DFT results

RbNaSb2O6 in P-31m
functional: r2SCAN+rVV10
ΔH_f: -1.78 eV per atom